First-principles data

PET-OMat-S (machine-learned potential) gives a sheet of WSe2 (+1% biaxial strain in its plane) a strain energy of 2.691 meV per atom and an avg. in-plane σ_2D (tension > 0) of 1.325 N/m. PBE predicts that cubic Hf1 O4 Si1 (space group F-43m) (-2.4% (001) biaxial strain) has a calculated density of 3.249 g/cm^3, a nearest-neighbor distance averaged over all atoms of 1.678 Å, a shortest Hf nearest-neighbour distance of 1.930 Å, a longest Hf bond length in the first coordination shell of 1.930 Å and a strain along the (001) plane normal of 3.623 %. When unstrained Hf1 O4 Si1 (hafnon, I41/amd) is measured, the density is 6.97 g/cm³ (calculated from X-ray cell, synthetic). GW (G0W0 from PBE) gives rhombohedral ordered Al0.5Ga0.5F3 (space group R-3) a calculated band gap of 10.19 eV. r2SCAN gives KBiTi2O6 (space group Amm2) a calculated smallest valence-to-conduction band gap at the same k-point of 3.317 eV. Experimentally, K0.5Bi0.5TiO3 (alloy, P4mm) has an optical gap of 3.01 eV (ceramic, direct, UV-visible). PBE gives rhombohedral Al1 Ga2 Lu1 O6 (space group R3) (R3-ordered, unlike-pair fraction 100%) an atomic volume of 10.6 A^3/atom. PBE predicts that orthorhombic ordered SnS0.25Se0.375Te0.375 (space group Pmm2) (remark: doubtful: the gap is so narrow that the bands may be crossed or inverted) has a calculated band gap of 0.06 eV. r2SCAN gives cubic Hg4 Ni1 (space group Im-3m) (pressurized to 6 GPa) (remark: doubtful) an average DOS within approximately ±0.2 eV of the Fermi level of 0.242 states/eV per atom. PBEsol gives trigonal Au3 I1 K1 N1 (space group P3m1) a calculated density of 7.947 g/cm^3, a nearest-neighbor distance averaged over all atoms of 2.391 Å, a length of lattice vector a of 5.666 Å, a lattice constant c of 5.795 Å and an average of the 12 shortest interatomic distances from the K site of 3.510 Å. PBEsol predicts that trigonal N3 Sc2 Y1 (space group P-3m1) (-1% (0001) biaxial strain) has a length of lattice vector a of 3.224 Å, a lattice constant c of 8.013 Å, a calculated density of 5.085 g/cm^3, a nearest-neighbor distance averaged over all atoms of 2.275 Å, a shortest Y nearest-neighbour distance of 2.356 Å and a longest Y bond length in the first coordination shell of 2.356 Å. PBEsol predicts that tetragonal Cu2 La1 P1 S2 (space group I4/mmm) has a calculated density of 4.570 g/cm^3, a nearest-neighbor distance averaged over all atoms of 2.492 Å, a length of lattice vector a of 4.027 Å, a lattice constant c of 16.18 Å and an average of the 6 shortest interatomic distances from the La site of 2.867 Å. SCAN predicts that orthorhombic ordered Sn0.25Si0.75 (space group Fmm2) (uniaxial [001] strain of +2%) has a calculated smallest valence-to-conduction band gap at the same k-point of 0.543 eV. PET-OMat-S (machine-learned potential) predicts that trigonal ordered Ga0.5Al1.5BN3 (space group P31m) (remark: without LO-TO splitting) has a highest Γ-point phonon frequency of 913 cm^-1. SevenNet-0 (machine-learned potential) predicts that trigonal As1 In6 P5 (space group P3m1) has a C44 of 25.86 GPa. PBE predicts that rhombohedral Co3 Lu1 Pt2 Sb1 (space group R-3m) has a calculated k-mesh bandgap (can be wider than the actual bandgap, values under 0.1 eV given as 0) of 0.00 eV. PBE gives cubic Ti2C an atomic volume of 13.4 A^3/atom. PBEsol+U gives trigonal Cr1 Na1 S2 (space group P-3m1) a maximum local spin moment of 2.897 μB. Experimentally, Cr1 Na1 S2 (R-3m) has an ordered moment of 2.48 μB (for Cr, powder neutron diffraction). PBE+U gives orthorhombic K1 Mn1 O4 Ti1 (space group Pmc21) a net magnetic moment μ of 0.57 μ_B/atom. PBEsol gives alpha-Ti (space group P63/mmc) an average DOS within approximately ±0.2 eV of the Fermi level of 1.067 states/eV per atom and a mean carrier speed at the Fermi energy of 2.747 10⁵ m/s. PW91 gives a sheet of HfTe2 (+1% biaxial strain in its plane) (remark: without LO-TO splitting) a highest Γ-point phonon frequency of 174 cm^-1. GW (G0W0 from PBE) predicts that orthorhombic ordered Sn0.5Ge0.5O2 (space group Cmmm) has a calculated band gap of 2.70 eV. GFN1-xTB (tight binding) gives trigonal ordered Ge0.375Si0.625 (space group P3m1) (sheared by +5.4% between the [1-100] and [11-20] axes) a strain energy of 8.842 meV per atom and a τ_shear of 2.249 GPa. PBEsol gives CuHfF6 (space group P-1) (+4.5% shear strain between [100] and [010]) (remark: doubtful) a τ_shear of 1.496 GPa. PBE predicts that hexagonal Be3 Na2 S4 (space group P-6m2) (remark: doubtful) has a C33 of 40.95 GPa, a C44 of 7.90 GPa and a Poisson's ratio (Voigt–Reuss–Hill average) of 0.273. r2SCAN+rVV10 gives rhombohedral Al2 Ba1 O6 Sn1 (space group R32) (remark: doubtful: it includes the strain energy of another functional's geometry) an E_f of -2.69 eV/atom.